Formula  Space group  Theory  Remark  Result  experimental value
PdMgF6  No. 225  DFT-HSE06  -  volumetric mass density 3.493 g/cm^3; average distance from each atom to its closest neighbor 1.904 Å; a-axis lattice constant 7.749 Å; mean Mg-site bond distance (CN = 6) 1.982 Å  PdMgF6 (LiSbF6 type, R-3): density = 4.21 g/cm³ (X-ray)
CsAuHgTe2  Cmme  DFT-r2SCAN  -  volumetric mass density 6.872 g/cm^3; average distance from each atom to its closest neighbor 2.937 Å; a-axis lattice constant 7.189 Å; b-axis lattice constant 14.71 Å; c-axis length 7.181 Å; mean Hg-site bond distance (CN = 4) 2.895 Å  -
RuFe3Si4  No. 229  DFT-r2SCAN  -  volumetric mass density 7.299 g/cm^3; average distance from each atom to its closest neighbor 2.414 Å; a-axis lattice constant 5.576 Å; average distance between Fe and its 8 nearest neighbours 2.414 Å; average distance between Ru and its 8 nearest neighbours 2.414 Å  -
MnTaBa2O6  No. 225  DFT-r2SCAN  not the ground state  volumetric mass density 7.577 g/cm^3; average distance from each atom to its closest neighbor 2.176 Å; a-axis lattice constant 8.101 Å; mean Ta-site bond distance (CN = 6) 1.997 Å  -
RuNb3TaN5  No. 156  DFT-PBEsol  -  volumetric mass density 9.906 g/cm^3; average distance from each atom to its closest neighbor 2.172 Å; a-axis lattice constant 2.932 Å; c-axis length 14.20 Å; mean Ru-site bond distance (CN = 6) 2.290 Å  -
YFe2Si2  Fmmm  DFT-PBEsol  -  volumetric mass density 5.893 g/cm^3; average distance from each atom to its closest neighbor 2.402 Å; average distance between Si and its 5 nearest neighbours 2.301 Å  -
CrN  No. 189  DFT-r2SCAN  -  volumetric mass density 6.127 g/cm^3; average distance from each atom to its closest neighbor 1.891 Å; a-axis lattice constant 4.841 Å; c-axis length 2.645 Å; mean first-shell distance at the Cr site 1.976 Å  CrN (B1, Fm-3m): density = 6.1 g/cm³ (X-ray density)
AlCuPt2  No. 47  DFT-r2SCAN  -  volumetric mass density 14.51 g/cm^3; average distance from each atom to its closest neighbor 2.633 Å; a-axis lattice constant 2.842 Å; b-axis lattice constant 3.422 Å; c-axis length 5.654 Å; shortest interatomic distance involving Pt 2.631 Å  -